β-Si3N4 in P63/m, B on Si's site next to C on Si's site, charge +1, spin 1, about Cs symmetry, nucleus: N with 1 B at 1.57 Å and 2 Si at 1.73 Å, 2.45 Å from the atom with the most spin, mean of 2 alike
functional: PBEsol on HSE06 geometries
isotropic ¹⁴N hfcc: 4.80 MHz
dipolar hyperfine coupling T of ¹⁴N (A∥ = A$_{iso}$ + 2T): 3.19 MHz
e²Qq/h (¹⁴N): -1.80 MHz
site spin magnetisation (Voronoi-cell integration): 0.121 electrons

alpha-Al$_2$O$_3$, C$_{\mathrm{Al}}$-N$_{\mathrm{O}}$ pair, charge -1, spin 1/2, about C1 symmetry, nucleus: N with 1 C at 1.38 Å and 3 Al at 1.90 to 2.01 Å, part of the defect, 1.38 Å from the atom with the most spin
functional: DD-PBE0 on HSE06 geometries
remark: this charge is never the stable one
isotropic ¹⁴N hfcc: -0.42 MHz
dipolar hyperfine coupling T of ¹⁴N (A∥ = A$_{iso}$ + 2T): 5.74 MHz
e²Qq/h (¹⁴N): 3.37 MHz
site spin magnetisation (Voronoi-cell integration): 0.092 electrons

BN in F$\bar{4}$3m, cubic, Va$_{\mathrm{N}}$, charge 0, spin 1/2, about D2d symmetry, nucleus: N with 4 B at 1.53 to 1.56 Å, 1.53 Å from the atom with the most spin, mean of 8 alike
functional: DD-PBE0 on HSE06 geometries
isotropic ¹⁴N hfcc: 6.20 MHz
dipolar hyperfine coupling T of ¹⁴N (A∥ = A$_{iso}$ + 2T): 0.93 MHz
e²Qq/h (¹⁴N): 0.21 MHz
site spin magnetisation (Voronoi-cell integration): 0.016 electrons

GaN, Va$_{\mathrm{N}}$, charge 0, spin 1/2, about Cs symmetry, nucleus: N with 4 Ga at 1.94 to 1.95 Å, 3.82 Å from the atom with the most spin, mean of 2 alike
functional: DD-PBE0 on HSE06 geometries
isotropic ¹⁴N hfcc: 21.1 MHz
dipolar hyperfine coupling T of ¹⁴N (A∥ = A$_{iso}$ + 2T): 1.67 MHz
site spin magnetisation (Voronoi-cell integration): 0.039 electrons

AlN, Va$_{\mathrm{Al}}$-Va$_{\mathrm{N}}$ pair, charge -1, spin 1/2, about Cs symmetry, nucleus: N with 4 Al at 1.84 to 1.93 Å, 3.13 Å from the atom with the most spin, mean of 2 alike
functional: PBEsol on HSE06 geometries
isotropic ¹⁴N hfcc: 5.60 MHz
dipolar hyperfine coupling T of ¹⁴N (A∥ = A$_{iso}$ + 2T): 1.51 MHz
e²Qq/h (¹⁴N): 0.44 MHz
site spin magnetisation (Voronoi-cell integration): 0.031 electrons

ZnO, N$_{\mathrm{O}}$-N$_{\mathrm{O}}$ pair, charge +1, spin 1/2, about C1 symmetry, nucleus: N with 1 N at 1.18 Å and 2 Zn at 2.10 to 2.11 Å, part of the defect, 1.18 Å from the atom with the most spin
functional: PBEsol on HSE06 geometries
remark: this charge is never the stable one
isotropic ¹⁴N hfcc: 1.94 MHz
dipolar hyperfine coupling T of ¹⁴N (A∥ = A$_{iso}$ + 2T): 16.0 MHz
e²Qq/h (¹⁴N): 3.99 MHz
site spin magnetisation (Voronoi-cell integration): 0.287 electrons

α-quartz SiO$_2$ in P3$_2$21, trigonal, N$_{\mathrm{O}}$-P$_{\mathrm{Si}}$ pair, charge -1, spin 1/2, about C1 symmetry, nucleus: N with 1 P at 1.56 Å and 1 Si at 1.63 Å, part of the defect, 1.56 Å from the atom with the most spin
functional: DD-PBE0 on HSE06 geometries
remark: this charge is never the stable one
isotropic ¹⁴N hfcc: 10.8 MHz
dipolar hyperfine coupling T of ¹⁴N (A∥ = A$_{iso}$ + 2T): 2.60 MHz
e²Qq/h (¹⁴N): 2.33 MHz
site spin magnetisation (Voronoi-cell integration): 0.045 electrons

Si, Al$_{\mathrm{Si}}$-N$_{\mathrm{Si}}$ pair, charge -1, spin 1/2, about Cs symmetry, nucleus: N with 2 Si at 1.79 Å and 1 Al at 1.95 Å, part of the defect, 3.03 Å from the atom with the most spin
functional: PBEsol on HSE06 geometries
isotropic ¹⁴N hfcc: 37.8 MHz
dipolar hyperfine coupling T of ¹⁴N (A∥ = A$_{iso}$ + 2T): 1.93 MHz
e²Qq/h (¹⁴N): -1.68 MHz
site spin magnetisation (Voronoi-cell integration): 0.070 electrons

Si2N2O in Cmc21, N on O's site, charge +1, spin 1, about Cs symmetry, nucleus: N with 3 Si at 1.69 to 1.74 Å, 2.73 Å from the atom with the most spin, mean of 2 alike
functional: HSE06 hybrid DFT
remark: HSE06, which gave the structure, may spread the hole too far
isotropic ¹⁴N hfcc: 3.75 MHz
dipolar hyperfine coupling T of ¹⁴N (A∥ = A$_{iso}$ + 2T): 2.46 MHz
e²Qq/h (¹⁴N): -1.72 MHz
η$_{EFG}$: 0.07
site spin magnetisation (Voronoi-cell integration): 0.084 electrons
l = 0 projected spin population in the atom's PAW sphere: 0.004 electrons

4H-SiC in P6$_3$mc, hexagonal, F$_{\mathrm{C}}$-N$_{\mathrm{C}}$ pair, 4H polytype, charge +1, spin 1/2, on the hexagonal site of C and the quasi-cubic site of C, about C1 symmetry, nucleus: N with 4 Si at 1.83 to 1.94 Å, part of the defect, 3.95 Å from the atom with the most spin
functional: r2SCAN on HSE06 geometries
remark: this charge is never the stable one; in a test radical the isotropic part was over 25% off the all-electron value
isotropic ¹⁴N hfcc: 0.18 MHz
dipolar hyperfine coupling T of ¹⁴N (A∥ = A$_{iso}$ + 2T): 0.10 MHz